Calculated properties

At the SevenNet-l3i5+D3(BJ) (machine-learned potential) level, potassium aluminium tetrafluoride(1 0 0) (I-4m2) (14.6 Å film) shows a surface energy per unit area of 0.29 J/m².
At the DFT-LDA level, the (010) surface of WMo (Cmmm) (11.1 Å film) (remark: doubtful: it includes the strain energy of another functional's geometry) shows a surface energy per unit area of 3.59 J/m².
According to PET-OMat-S (machine-learned potential), Al2CaGe2(10-11) (P-3m1) (6.5 Å film) has a surface energy per unit area of 0.85 J/m².
According to DFT (PBE), ZnMgSe2(11-20) (P3m1) (6.1 Å film) (remark: doubtful: it includes the strain energy of another functional's geometry) has a surface energy per unit area of 0.35 J/m².
At the DFT-LDA level, the (100) surface of GaAl4As5 (Imm2) (8.0 Å film) (remark: doubtful: it includes the strain energy of another functional's geometry) shows a surface energy per unit area of 0.88 J/m².
According to PET-OMat-S (machine-learned potential), Cu2Co(1 1 0) (C2/m) (7.1 Å film) has a surface energy per unit area of 1.97 J/m².
According to DFT (PBE), RuGeO4(0 1 0) (Cmmm) (12.7 Å film) (remark: doubtful: it includes the strain energy of another functional's geometry) has a surface energy per unit area of 1.19 J/m².
According to MACE-MPA-0 (machine-learned potential), Y2LiNaSe4(0 1 0) (C2/m) (10.1 Å film) has a surface energy per unit area of 0.72 J/m².
According to PET-MAD-S 1.6 (machine-learned potential), WNb2(0 0 1) (Fmmm) (6.9 Å film) has a surface energy per unit area of 2.21 J/m².
At the DFT (PBE) level, CaF2-type nickel disilicide(1 1 1) (9.3 Å film) (remark: doubtful: it includes the strain energy of another functional's geometry) shows a surface energy per unit area of 1.03 J/m².
According to DFT-LDA, CuAl2-type NiTa2(1 0 1) (I4/mcm) (9.4 Å film) has a surface energy per unit area of 3.11 J/m².
At the MACE-MPA-0 (machine-learned potential) level, C11b PdZr2(1 0 0) (6.6 Å film) shows a surface energy per unit area of 1.80 J/m².